Calculated properties

cubic MgAl$_2$O$_4$(110)/cubic SrF$_2$(110) heterointerface
functional: r2SCAN+rVV10 with HSE06 band edges
valence band offset E$_v$(MgAl$_2$O$_4$) − E$_v$(SrF$_2$): 1.93 eV
conduction band offset E$_c$(MgAl$_2$O$_4$) − E$_c$(SrF$_2$): 0.13 eV

tetragonal AlInP$_2$(100) [zincblende (110)]/cubic Si(110) heterointerface, fit 3
functional: HSE06
remark: not checked against measurements
valence band offset E$_v$(AlInP$_2$) − E$_v$(Si): -0.54 eV
conduction band offset E$_c$(AlInP$_2$) − E$_c$(Si): 0.52 eV

orthorhombic BeSiN$_2$(010)/cubic InSb(110) heterointerface
functional: r2SCAN+rVV10 with HSE06 band edges
valence band offset E$_v$(BeSiN$_2$) − E$_v$(InSb): -2.39 eV
conduction band offset E$_c$(BeSiN$_2$) − E$_c$(InSb): 4.02 eV

Imma Zn2SnO4(101) [spinel (111)] on P63/mmc MoS2(0001)
functional: r2SCAN+rVV10 with HSE06 band edges
valence band offset E$_v$(Zn$_2$SnO$_4$) − E$_v$(MoS$_2$): -0.17 eV
conduction band offset E$_c$(Zn$_2$SnO$_4$) − E$_c$(MoS$_2$): 1.20 eV

InSe(0001) [P$\bar{6}$m2]/hexagonal CdS(10$\bar{1}$0) heterointerface
functional: r2SCAN+rVV10 with HSE06 band edges
valence band offset E$_v$(InSe) − E$_v$(CdS): 0.27 eV
conduction band offset E$_c$(InSe) − E$_c$(CdS): -0.82 eV

cubic BaF$_2$(111)/rhombohedral SrCN$_2$(01$\bar{1}$2) heterointerface
functional: r2SCAN+rVV10 with HSE06 band edges
valence band offset E$_v$(BaF$_2$) − E$_v$(SrCN$_2$): -3.91 eV
conduction band offset E$_c$(BaF$_2$) − E$_c$(SrCN$_2$): 0.52 eV

tetragonal CuInSe$_2$(110)/tetragonal CuGaTe$_2$(110) heterointerface
functional: HSE06
valence band offset E$_v$(CuInSe$_2$) − E$_v$(CuGaTe$_2$): -0.48 eV

hexagonal AgCoO$_2$(10$\bar{1}$0)/zinc-blende BeTe(110) heterointerface
functional: r2SCAN+rVV10 with HSE06 band edges
valence band offset E$_v$(AgCoO$_2$) − E$_v$(BeTe): -1.55 eV
conduction band offset E$_c$(AgCoO$_2$) − E$_c$(BeTe): -1.14 eV

F-43m GaAs(110) on I-42d CuGaSe2(110)
functional: r2SCAN+rVV10 with HSE06 band edges
valence band offset E$_v$(GaAs) − E$_v$(CuGaSe$_2$): 0.35 eV
conduction band offset E$_c$(GaAs) − E$_c$(CuGaSe$_2$): 0.29 eV

pyrochlore La$_2$Zr$_2$O$_7$(110)/α-CdP$_2$(100) heterointerface
functional: r2SCAN+rVV10 with HSE06 band edges
valence band offset E$_v$(La$_2$Zr$_2$O$_7$) − E$_v$(CdP$_2$): -2.46 eV
conduction band offset E$_c$(La$_2$Zr$_2$O$_7$) − E$_c$(CdP$_2$): 0.97 eV

cubic InP(110)/cubic Ge(110) heterointerface, fit 3
functional: HSE06
remark: this method missed its lab check
valence band offset E$_v$(InP) − E$_v$(Ge): -0.92 eV
conduction band offset E$_c$(InP) − E$_c$(Ge): -0.24 eV
experimental value: the interface of Ge with InP: valence band offset 0.64 eV (Ge's edge is the higher, photoemission), conduction band offset 0.04 eV (in size, (110) face, amorphous Ge overlayer, photoemission)

rhombohedral ZnGeO$_3$(0001)/trigonal HfS$_2$(0001) heterointerface
functional: r2SCAN+rVV10 with HSE06 band edges
valence band offset E$_v$(ZnGeO$_3$) − E$_v$(HfS$_2$): 0.19 eV
conduction band offset E$_c$(ZnGeO$_3$) − E$_c$(HfS$_2$): 2.81 eV

P42/mbc PdSe(110) on P42/mnm MgH2(110)
functional: r2SCAN+rVV10 with HSE06 band edges
valence band offset E$_v$(PdSe) − E$_v$(MgH$_2$): 1.76 eV
conduction band offset E$_c$(PdSe) − E$_c$(MgH$_2$): -2.21 eV

P4/nmm LaOF(100) on F-43m ZnTe(100)
functional: r2SCAN+rVV10 with HSE06 band edges
valence band offset E$_v$(LaOF) − E$_v$(ZnTe): -2.85 eV
conduction band offset E$_c$(LaOF) − E$_c$(ZnTe): 1.51 eV

R-3m CuGaO2(01-12) on Fm-3m NiO(100)
functional: r2SCAN+rVV10 with HSE06 band edges
valence band offset E$_v$(CuGaO$_2$) − E$_v$(NiO): 1.07 eV
conduction band offset E$_c$(CuGaO$_2$) − E$_c$(NiO): -1.12 eV

chalcopyrite CuInTe$_2$(110)/cubic CuI(110) heterointerface
functional: r2SCAN+rVV10 with HSE06 band edges
remark: not checked against measurements
valence band offset E$_v$(CuInTe$_2$) − E$_v$(CuI): 0.53 eV
conduction band offset E$_c$(CuInTe$_2$) − E$_c$(CuI): -1.19 eV

tetragonal AlInAs$_2$(112) [zincblende (110)]/tetragonal InGaAs$_2$(112) [zincblende (110)] heterointerface, fit 2
functional: r2SCAN+rVV10 with dielectric-dependent hybrid r2SCAN band edges
remark: not checked against measurements
valence band offset E$_v$(AlInAs$_2$) − E$_v$(InGaAs$_2$): -0.32 eV
conduction band offset E$_c$(AlInAs$_2$) − E$_c$(InGaAs$_2$): 0.69 eV

tetragonal AgInS$_2$(110)/tetragonal AlGaAs$_2$(112) [zincblende (110)] heterointerface, fit 2
functional: r2SCAN+rVV10
remark: not checked against measurements
valence band offset E$_v$(AgInS$_2$) − E$_v$(AlGaAs$_2$): -0.47 eV
conduction band offset E$_c$(AgInS$_2$) − E$_c$(AlGaAs$_2$): -1.05 eV

rhombohedral AgInO$_2$(01$\bar{1}$2)/cubic RbCl(100) heterointerface
functional: r2SCAN+rVV10 with HSE06 band edges
valence band offset E$_v$(AgInO$_2$) − E$_v$(RbCl): 1.85 eV
conduction band offset E$_c$(AgInO$_2$) − E$_c$(RbCl): -2.82 eV

chalcopyrite AgInTe$_2$(110)/cubic CdTe(110) heterointerface
functional: r2SCAN+rVV10 with HSE06 band edges
remark: not checked against measurements
valence band offset E$_v$(AgInTe$_2$) − E$_v$(CdTe): 0.27 eV
conduction band offset E$_c$(AgInTe$_2$) − E$_c$(CdTe): -0.22 eV

cubic GaSb(110)/tetragonal AlInAs$_2$(100) [zincblende (110)] heterointerface
functional: r2SCAN+rVV10 with dielectric-dependent hybrid r2SCAN band edges
remark: not checked against measurements
valence band offset E$_v$(GaSb) − E$_v$(AlInAs$_2$): 0.97 eV
conduction band offset E$_c$(GaSb) − E$_c$(AlInAs$_2$): -0.05 eV

tetragonal CdZnTe$_2$(001) [zincblende (100)]/tetragonal ThOSe(001) heterointerface
functional: r2SCAN+rVV10 with HSE06 band edges
valence band offset E$_v$(CdZnTe$_2$) − E$_v$(ThOSe): 1.39 eV
conduction band offset E$_c$(CdZnTe$_2$) − E$_c$(ThOSe): 1.61 eV

orthorhombic AgCu$_2$PS$_4$(110)/tetragonal ScVO$_4$(110) heterointerface
functional: r2SCAN+rVV10 with HSE06 band edges
valence band offset E$_v$(AgCu$_2$PS$_4$) − E$_v$(ScVO$_4$): 3.17 eV
conduction band offset E$_c$(AgCu$_2$PS$_4$) − E$_c$(ScVO$_4$): 1.52 eV

Cmc21 Y3GaO6(110) on Pmc21 InGaN2(110) [wurtzite (10-10)]
functional: r2SCAN+rVV10 with HSE06 band edges
valence band offset E$_v$(Y$_3$GaO$_6$) − E$_v$(InGaN$_2$): -1.55 eV
conduction band offset E$_c$(Y$_3$GaO$_6$) − E$_c$(InGaN$_2$): 2.29 eV